Calculated properties

When a surface O atom (bonded to 2 Si; 2.5 Å below the surface's top heavy atom; one of 16 alike) of α-cristobalite SiO2(101) with 4.9 F per nm² is calculated with r2SCAN ΔSCF on r2SCAN+rVV10 geometries (remark: its lab check passed, but had no case like this), the core-level O 1s binding energy (from the vacuum level, calibrated to one measured line) is 539.20 eV.
When an O atom (in a molecule with no bond to the surface; bonded to C; accepting an H bond from O) of intact adsorbed CF3COOH on amorphous Al<sub>2</sub>O<sub>3</sub> with a surface OH density of 7.2 nm⁻² (at a coverage of 0.90/nm²) is calculated with HSE06 ΔSCF on r2SCAN+rVV10 geometries (remark: its lab check passed, but had no case like this; one small patch, and a learned potential made the glass; the surface is metastable, as it has a lower form; at best metastable, as a reacted form is lower), the core-level O 1s binding energy (from the vacuum level of the adsorbate-free surface, calibrated to one measured line) is 537.72 eV and the core-level O 1s binding-energy shift (relative to the substrate's own line) is 1.73 eV.
When a surface O atom (bonded to H and 2 Hf, and to Hf of the adsorbate; 0.3 Å above the adsorbate-free surface's top heavy atom) beside reacted Hf(NMe2)4 (turned into C8H25HfN4 (with H from the slab, on Hf and O)) on monoclinic HfO<sub>2</sub>(001) hydroxylated to 7.6 bridged OH groups/nm² (at a coverage of 0.95/nm²) is calculated with PBEsol ΔSCF on r2SCAN+rVV10 geometries (remark: its lab check passed, but had no case like this; other products may be lower), the core-level O 1s binding energy (from the vacuum level of the adsorbate-free surface, calibrated to one measured line) is 536.82 eV and the core-level O 1s binding-energy shift (relative to the substrate's own line) is 1.41 eV.